Computed values

With r2SCAN, we obtain for Mn on the Mg site (Mn<sub>Mg</sub>) in geikielite (magnesium titanium trioxide) (space group #148) (1 out of 8) a net magnetic moment of the simulation cell (spin only) of 5 μ_B and a largest local spin magnetic moment μ<sub>spin</sub> of 4.210 μ_B. Calculations on a neutral Ge-site vacancy (V<sub>Ge</sub>) in Ba<sub>4</sub>SiGe (space group #166) (cell size N<sub>atoms</sub> = 24) with PBEsol yield a net magnetic moment of the simulation cell (spin only) of 2 μ_B and a largest local spin magnetic moment μ<sub>spin</sub> of 0.040 μ_B. With r2SCAN, we obtain for a neutral Ta-site vacancy (V<sub>Ta</sub>) in Co<sub>5</sub>Ta<sub>4</sub>Sb<sub>5</sub> (space group #82) (cell size N<sub>atoms</sub> = 28) (remark: doubtful: the moment doesn't fit the electron count, so bands are partly filled on this k-mesh) a net magnetic moment of the simulation cell (spin only) of 1.191 μ_B and a largest local spin magnetic moment μ<sub>spin</sub> of 0.997 μ_B. Calculations on Ir substituting for Ru in CaRuO4 (space group I41/amd) (1 in 8) with LDA yield a net magnetic moment of the simulation cell (spin only) of 1 μ_B and a largest local spin magnetic moment μ<sub>spin</sub> of 0.910 μ_B. Calculations on vanadium on the Al site in rhombohedral perovskite AlBiO<sub>3</sub> (7.14% V substitution) with r2SCAN yield a net magnetic moment of the simulation cell (spin only) of 2 μ_B and a largest local spin magnetic moment μ<sub>spin</sub> of 1.609 μ_B. Calculations on Cu substituting for B in BN (space group F-43m) (1 in 27) with r2SCAN yield a net magnetic moment of the simulation cell (spin only) of 2 μ_B and a largest local spin magnetic moment μ<sub>spin</sub> of 0.632 μ_B. With r2SCAN, we obtain for neutral Al on the As site (Al<sub>As</sub>) (site 1 of 3) in Al<sub>2</sub>Ga<sub>4</sub>P<sub>3</sub>As<sub>3</sub> (space group #6) (cell size N<sub>atoms</sub> = 24) (remark: doubtful) a net magnetic moment of the simulation cell (spin only) of 0.228 μ_B and a largest local spin magnetic moment μ<sub>spin</sub> of 0.040 μ_B. Calculations on H on the O site (H<sub>O</sub>) (site 3 of 4) in orthorhombic Mn<sub>2</sub>Ca<sub>3</sub>O<sub>7</sub> (space group #36) (1 out of 28) with r2SCAN+rVV10 (remark: not the ground state) yield a net magnetic moment of the simulation cell (spin only) of 25 μ_B and a largest local spin magnetic moment μ<sub>spin</sub> of 2.854 μ_B. Calculations on neutral Pb on the Te site (Pb<sub>Te</sub>) in Pb<sub>4</sub>SSe<sub>2</sub>Te (space group #65) (cell size N<sub>atoms</sub> = 32) with r2SCAN+rVV10 yield a net magnetic moment of the simulation cell (spin only) of 1.941 μ_B and a largest local spin magnetic moment μ<sub>spin</sub> of 0.546 μ_B. Calculations on a neutral O-site vacancy (V<sub>O</sub>) (site 2 of 2) in AlRuBa<sub>2</sub>O<sub>6</sub> (space group #166) (cell size N<sub>atoms</sub> = 40) with PBEsol (remark: not the ground state; doubtful: the moment doesn't fit the electron count, so bands are partly filled on this k-mesh) yield a net magnetic moment of the simulation cell (spin only) of 9.509 μ_B and a largest local spin magnetic moment μ<sub>spin</sub> of 1.476 μ_B. With PBEsol, we obtain for a neutral Mn-on-Tl antisite in Tl2CdMnF6 (space group Fm-3m) (30-atom cell) a net magnetic moment of the simulation cell (spin only) of 19 μ_B and a largest local spin magnetic moment μ<sub>spin</sub> of 4.479 μ_B. With r2SCAN, we obtain for a neutral N-site vacancy (V<sub>N</sub>) in Al<sub>8</sub>NP<sub>7</sub> (space group #115) (cell size N<sub>atoms</sub> = 64) (remark: doubtful) a net magnetic moment of the simulation cell (spin only) of 0.246 μ_B and a largest local spin magnetic moment μ<sub>spin</sub> of 0.013 μ_B.